Computed values

* alpha-quartz germanium dioxide [P3$_{1}$21, No. 152], hydrogen interstitial next to a hafnium atom occupying a germanium lattice site ($\mathrm{H_{i}}$–$\mathrm{Hf_{Ge}}$), charge 0, spin 1/2, about C1 symmetry, nucleus: Ge with 4 O at 1.76 to 2.18 Å, with the most spin: DFT-HSE06 (remark: this charge is never the stable one; the isotropic part lacks core polarization) ⁷³Ge principal hyperfine coupling constant of smallest magnitude -544 MHz, germanium-73 hyperfine tensor eigenvalue with the middle absolute value -546 MHz, principal ⁷³Ge HFCC of greatest magnitude -591 MHz